Calculated properties

hexagonal U$_{3}$Rh$_{2}$HgZn$_{3}$ [P$\bar{6}$2m]
functional: DFT (r2SCAN)
net magnetic moment μ: 0.00 μ_B/atom

TiWB4 [P6/mmm]
functional: DFT-PBE
net magnetic moment μ: 0.00 μ_B/atom